formula & functional & remark & density of states N(E) averaged over approximately E_F ± 0.2 eV [states/eV per atom] \\
\hline
A15 wolfram & GAM & doubtful & 0.294 \\